formula, case, theory, remark, result
a-GaZnO (Ga:Zn = 1:1), "Ga atom (bonded to 4 O at 1.81 to 1.88 Å) (the lower in coupling of 2 such), pristine structure from quench run 7", HSE06 on r2SCAN geometries, "such values missed their lab check; a learned potential made the glass; the sign means little, as η is near 1", C_Q(⁷¹Ga) -10.0 MHz
a-GaZnO (Ga:Zn = 2:1), "Ga atom (bonded to 4 O; 2.96 Å from the defect) at interstitial H (charge -1; as H on metal; nearest metals Zn at 1.6 Å, Zn at 1.7 Å, Zn at 2.8 Å, Ga at 3.0 Å and Zn at 3.1 Å)", DFT-r2SCAN, such values missed their lab check; a learned potential made the glass; usually not the lowest form at this charge, C_Q(⁷¹Ga) 12.9 MHz; ηQ 0.32
amorphous InGaZnO_x (In/Ga/Zn molar ratio 1/4/1), "Ga atom (bonded to 5 O; 3.39 Å from the defect) at an O vacancy holding one H (charge +1; as H on metal; the missing O was bonded to 1 In and 2 Ga; nearest metals Ga at 2.1 Å, In at 2.5 Å, Ga at 2.6 Å, Ga at 3.2 Å and Ga at 3.4 Å)", DFT-r2SCAN, such values missed their lab check; a learned potential made the glass, C_Q(⁷¹Ga) 3.0 MHz; ηQ 0.26
a-InGaO (In:Ga = 1:1), "Ga atom (bonded to 5 O at 1.82 to 2.09 Å), pristine structure from quench run 8", DFT-r2SCAN, such values missed their lab check; a learned potential made the glass, C_Q(⁷¹Ga) -14.2 MHz; ηQ 0.28